DFT results

boron monoarsenide (BAs) (#216), germanium on an arsenic site at a coherent twin boundary (CTB) on (111), rotational twin, q = -1, referenced to the corresponding bulk site on the polar fault's low-energy side; HSE06 on r2SCAN geometries (VASP) (remark: not checked against measurements; uncertain by about 0.005 eV from the potential step across the fault); E_site at d = 1.1 Å from the fault center (cation-face side, hexagonal layer) -0.020 eV; relative defect energy ΔE at a cubic (k) site 1.7 Å from the fault mid-plane towards the anion-polar face 0.022 eV
AlMe3 adsorbed on bare amorphous InGaZnO4, coverage 0.86 per nm², reacted: split into AlC2H6 (on O and Zn) and CH3 (on In), 1 Al-C bond opened; ωB97M-V//r2SCAN+rVV10 (remark: not checked against measurements; one small patch, and a learned potential made the glass; counts from the monomer, though the vapour can be largely dimers; other products may be lower); reaction energy for chemisorption from the gas, with reaction at the surface (negative = exothermic) -3.83 eV
cubic rocksalt (B1) Zn₀.₆₇Mg₀.₃₃O doped with tin on 2.08% of the cation sites, charge-balanced by vacancies on 2.08% of the cation sites, fully relaxed, single Zn₃₀Mg₁₆SnO₄₈ SQS; HSE06 on r2SCAN+rVV10 geometries (remark: the same calculation in r2SCAN+rVV10 missed its lab check); energy difference from the wurtzite phase, E − E_wurtzite 73.1 meV per formula unit
Si-O cleavage by aqueous HO₂⁻ (O-O bond preserved) in a Si(OSiH₃)F₂-OSiH₃ cluster representing SiO₂, associative pathway, 3 additional explicit waters, etchant concentration 1 mol/L; ωB97M-V/C-PCM//B3LYP-D4 (remark: this method missed its lab check); Δ‡G at 25 °C (greatest increase from the reactants or any preceding local minimum, counting those off the path) 77.4 kJ/mol; log10 of the Eyring rate constant per bond (s⁻¹) at 25 °C and 1 M etchant -0.8
GaAs (F-43m), Cr on Ga's site at the Ga core of the 90° Shockley partial, Burgers vector 1/6⟨112⟩, line along ⟨110⟩, glide plane (111), core structure: glide set, with the double-period reconstruction, one defect per 16.0 Å of line; DFT-r2SCAN (remark: not checked against measurements); bulk defect level (+1/0) above E_v 0.17 eV; bulk defect level (0/-1) above E_v 0.65 eV
tetragonal PbTiO₃(001) thin film (space group P4mm) with platinum (001) top and bottom electrodes shorted together, 16 cation planes thick, ending in TiO2 below and PbO above, fcc Pt strained to fit the film, abrupt single-domain model; RPBE on r2SCAN+rVV10 geometries (remark: not checked against measurements); energy difference between polarization states (up minus down) -1.99 J/m2
bare Si₀.₅Ge₀.₅(100) slab with surface dimers buckled in a p(2 × 2) pattern, C atom (bonded to 2 O and C) of intact adsorbed acetic acid, adsorbed at a surface density of 0.82 × 10¹⁴ per cm²; PBEsol ΔSCF on r2SCAN+rVV10 geometries (remark: one random arrangement of the alloy; less sure, as electrons probably drifted into a level that the hole pulls down); C 1s core ionization energy (relative to the vacuum level of the surface with no adsorbate, calibrated using one experimental peak) 293.20 eV
nitrogen incorporated in place of oxygen in an amorphous In-Zn-O network (In-to-Zn ratio of 1 to 5), mean over 5 sites with 4 Zn around the replaced O; DFT-HSE06 (remark: a learned potential made the glass; not checked against measurements, and a related check on crystals missed); ε(-1/+1) − E_v 1.48 eV
C_Zr defect 1.1 Å beneath the Si-terminated (021) surface of ZrSi₂, axes c < a < b, C relaxes off the site; rev-vdW-DF2 (remark: metastable, as a structure with a displaced host atom lies lower); C height above the topmost atoms of the clean surface 0.25 Å; off-centre displacement of the carbon atom 2.33 Å; nearest-neighbor C–Si distance 1.77 Å; atoms-in-molecules (AIM) charge of carbon -2.03 e; maximum host-atom displacement 0.20 Å
ferroelectric Pca21-phase Hf₀.₇₅Zr₀.₂₅O₂ with uncompensated V_O (1.56% of O sites), stress-free, one Hf₂₄Zr₈O₆₃ SQS, homogeneous ferroelectric reversal along the tetragonal-mediated path; r2SCAN+rVV10; average displacement of the anions with respect to the cations 0.589 Å; path-averaged Z* per anion -1.95 e
the gas-phase dissociative ionization e⁻ + Si(allyl)F3 → Si(allyl)F2 + F⁺ + 2 e⁻; ωB97M-V//ωB97X-D3(BJ) (remark: not checked against measurements); 0 K thermochemical limit for the reaction 24.16 eV
non-crystalline In–Ga–Zn oxide with [In]:[Ga]:[Zn] = 5:1:6, O atom (bonded to 2 In and 1 Zn; to 2 In and 2 Zn without the defect; 3.71 Å from the defect) at interstitial H (charge +1; as a hydroxyl; nearest metals Zn at 2.5 Å, Zn at 2.6 Å, In at 2.6 Å, In at 2.6 Å and In at 2.8 Å); DFT-r2SCAN (remark: such values missed their lab check; a learned potential made the glass); NQCC C_Q for ¹⁷O 4.86 MHz; η (EFG) 0.26
antiparallel BL PtSe₂ in the AbC AcB → AbC BaC sliding transition, P_⊥ = 8 GPa, sites bottom → top, anions uppercase; optB86b-vdW (remark: not checked against measurements; sensitive to the choice of valence shells); barrier height along the sliding path 97.85 meV per unit cell; sliding barrier per area ΔE/A 8.210 meV/Å²; critical shear stress for interlayer sliding 1895 MPa
silicon nitride wet-etch step in which water, aided by NH₃, cleaves the Si-N bond of the model cluster Si(NH₂)₂(OH)-NHSiH₃ in aqueous solution, associative pathway, 3 additional explicit waters, etchant concentration 1 mol/L; ωB97M-V/C-PCM//B3LYP-D4 (remark: this method missed its lab check; the change with temperature is unreliable; ωB97M-V's Si-N barriers are far below those from measured etch rates); log10 of the Eyring rate constant per bond (s⁻¹) at 80 °C and 1 M etchant 0.8
gaseous SnH3(SH)⁺, doublet, cation of: trihydrido(sulfanyl)tin; ωB97X-D3(BJ); Hirshfeld charge on Sn 0.60 e; Hirshfeld partial charge of each terminal H ligand at the Sn center -0.02 e; total Hirshfeld charge of the mercapto group 0.46 e; unpaired spin population on tin from Hirshfeld analysis 0.03; Hirshfeld spin on each terminal H bound directly to the central Sn 0.01; Hirshfeld spin population on the sulfanyl ligand 0.95
wurtzite GaN (P63mc), N on Ga's site, net spin 1 μB at charge +3 and 0 μB at charge +2; DD-r2SCAN; ε(+2/+3) − E_v 0.60 eV; E_c − ε(+2/+3) 3.09 eV